Computed values

## Ge₅₀Se₃₆S₁₄ glass
r2SCAN with HSE06's shift results
remark: a learned potential made the glass
refractive index at 1550 nm: 3.763

## amorphous Si41Te59
r2SCAN with HSE06's shift results
remark: a learned potential made the glass
refractive index at 1550 nm: 3.051

## amorphous Ge23Ag21S30Te26
r2SCAN with HSE06's shift results
remark: a learned potential made the glass
refractive index at 1550 nm: 3.594

## Se₅₀Ge₃₅Sb₁₅ glass
r2SCAN with HSE06's shift results
remark: a learned potential made the glass
refractive index at 1550 nm: 3.836

## Ge₄₉Te₂₇Se₂₄ glass
r2SCAN with HSE06's shift results
remark: a learned potential made the glass
refractive index at 1550 nm: 4.326

## As₄₆Se₃₀Ge₂₄ glass
r2SCAN with HSE06's shift results
remark: a learned potential made the glass
refractive index at 1550 nm: 3.449

## As₄₄Se₃₇S₁₃Ge₆ glass
r2SCAN with HSE06's shift results
remark: a learned potential made the glass
refractive index at 1550 nm: 2.804

## Te₄₅Ge₃₀Se₂₅ glass
r2SCAN with HSE06's shift results
remark: a learned potential made the glass
refractive index at 1550 nm: 3.563

## Te₅₃S₃₈Ga₉ glass
r2SCAN with HSE06's shift results
remark: a learned potential made the glass
refractive index at 1550 nm: 3.924

## Te₇₂Si₂₈ glass
r2SCAN with HSE06's shift results
remark: a learned potential made the glass
refractive index at 1550 nm: 2.948

## Se₅₅S₃₀P₁₅ glass
r2SCAN with HSE06's shift results
remark: a learned potential made the glass
refractive index at 1550 nm: 2.410

## Te₄₄Ge₃₄Se₂₂ glass
r2SCAN with HSE06's shift results
remark: a learned potential made the glass
refractive index at 1550 nm: 3.614

## Te₅₅Ge₂₅Se₂₀ glass
r2SCAN with HSE06's shift results
remark: a learned potential made the glass
refractive index at 1550 nm: 3.767

## Se₄₅Ge₂₆Te₂₂Ag₇ glass
r2SCAN with HSE06's shift results
remark: a learned potential made the glass
refractive index at 1550 nm: 3.273

## amorphous Sb28Ge10Se57Te5
r2SCAN with HSE06's shift results
remark: a learned potential made the glass
refractive index at 1550 nm: 3.018

## amorphous Sb5S50Te45
r2SCAN with HSE06's shift results
remark: a learned potential made the glass
refractive index at 1550 nm: 3.855

## Ge₅₀Se₃₁As₁₃Sn₆ glass
r2SCAN with HSE06's shift results
remark: a learned potential made the glass
refractive index at 1550 nm: 4.299

## S₃₈Ge₃₂Te₁₈P₁₂ glass
r2SCAN with HSE06's shift results
remark: a learned potential made the glass
refractive index at 1550 nm: 2.996

## Sb₅₀As₂₀Te₁₈S₁₂ glass
r2SCAN with HSE06's shift results
remark: a learned potential made the glass
refractive index at 1550 nm: 5.369

## amorphous Sb15Ge14Se36S35
r2SCAN with HSE06's shift results
remark: a learned potential made the glass
refractive index at 1550 nm: 2.548

## S₅₀Te₄₁Ge₉ glass
r2SCAN with HSE06's shift results
remark: a learned potential made the glass
refractive index at 1550 nm: 3.331

## Sb₄₄S₃₉Te₁₇ glass
r2SCAN with HSE06's shift results
remark: a learned potential made the glass
refractive index at 1550 nm: 3.752

## Se₄₈Sb₄₀Te₁₂ glass
r2SCAN with HSE06's shift results
remark: a learned potential made the glass
refractive index at 1550 nm: 3.587

## Se₅₀Te₄₄Si₆ glass
r2SCAN with HSE06's shift results
remark: a learned potential made the glass
refractive index at 1550 nm: 3.847

## S₅₀Ge₃₂Te₁₈ glass
r2SCAN with HSE06's shift results
remark: a learned potential made the glass
refractive index at 1550 nm: 2.516

## amorphous Ge50In14Te36
r2SCAN with HSE06's shift results
remark: a learned potential made the glass
refractive index at 1550 nm: 4.702

## Se₄₈Te₂₇Ge₂₅ glass
r2SCAN with HSE06's shift results
remark: a learned potential made the glass
refractive index at 1550 nm: 2.830

## amorphous As5S70Se25
r2SCAN with HSE06's shift results
remark: a learned potential made the glass
refractive index at 1550 nm: 2.241